Calculations on an ultrathin sheet of ordered Sn$_{0.5}$Si$_{0.5}$S$_{0.5}$Se$_{1.5}$ (+2.4% equibiaxial in-plane strain) with LDA (remark: doubtful) yield a vacuum work function of 6.04 eV.

With PET-OMat-S+D3(BJ) (machine-learned potential), we obtain for WSTe (R3m) (+0.5% biaxial strain parallel to (0001)) a lowest ω$_{opt}$(Γ) (< 0 if imaginary) of 156.1 1/cm.

With SCAN, we obtain for PdFe (P$\bar{6}$m2) a calculated energy gap of 0.00 eV.

Calculations on YNbO$_{4}$ (P2/c) (+1.6% biaxial strain parallel to (001)) with PET-MAD-S 1.6 (machine-learned potential) yield a strain-induced change in total energy of 5.141 meV atom⁻¹ and a mean biaxial stress (tension positive) of 4.054 GPa.

With AM05, we obtain for ordered Ti$_{0.5}$Hf$_{0.5}$O$_{2}$ (Cmmm) (using the SnHfO$_{4}$ cell parameters) a calculated min. direct gap of 2.032 eV.

Calculations on RuCo$_{4}$Si$_{10}$ (I4/mmm) with GGA-PBEsol yield a calculated energy gap of 0.00 eV.

Calculations on TiVC$_{2}$ (R$\bar{3}$m) (-1% biaxial strain parallel to (11$\bar{2}$0)) with GGA-PBE yield an a-axis length of 2.977 Å, a c-axis lattice parameter of 14.57 Å, a crystal density of 5.427 g/cc, an average nearest-neighbor distance ⟨d$_{NN}$⟩ of 2.086 Å, a minimum distance from C to its nearest neighbors of 2.073 Å and a largest C–ligand distance in the first coordination shell of 2.141 Å.

With GGA-PBE, we obtain for cubic Rb2WBr6 (Fm-3m) a bulk modulus B of 10 GPa.

With MACE-MPA-0 (machine-learned potential), we obtain for VNiSi (F$\bar{4}$3m) (using the TaNiSi cell parameters) an isotropic shear modulus μ (Hill approximation) of 53.18 GPa, a Hill-averaged Young's modulus of 135.0 GPa, a C$_{11}$ of 150.8 GPa, a C$_{12}$ of 71.18 GPa, a C$_{44}$ of 64.58 GPa and a Voigt-Reuss-Hill Poisson ratio ν$_{VRH}$ of 0.270.

With GGA-PBEsol, we obtain for TaVSe$_{5}$ (I4mm) a density of states N(E) averaged over approximately E$_{F}$ ± 0.2 eV of 0.561 states/eV per atom, a near-E$_{F}$ spin polarization of 38.72 % and a maximum spin magnetic moment on a single atom of 0.945 μB.

Calculations on PdSe2 (Pa-3) (+0.8% biaxial strain in the (111) plane) with GGA-PBE yield an a-axis length of 6.283 Å, a crystal density of 7.081 g/cc, an average nearest-neighbor distance ⟨d$_{NN}$⟩ of 2.500 Å, a minimum distance from Pd to its nearest neighbors of 2.621 Å, a largest Pd–ligand distance in the first coordination shell of 2.644 Å and an ε$_{zz}$ (z normal to the (111) plane) of -0.911 %. Measurements on unstrained PdSe2 (distorted pyrite-type orthorhombic, Pbca) find a density of 6.77 g/cm³.

Calculations on ordered PtSb$_{0.5}$As$_{0.5}$ (P$\bar{6}$m2) with GGA-PBEsol (remark: without LO-TO splitting) yield a highest-frequency Γ mode without LO–TO splitting of 192 1/cm.